First-principles data

hybrid DFT (HSE06) run on ordered ZnS0.75Te0.25 (R3m, No. 160), at 4 GPa finished: dilatation ΔV/V = -4.912 %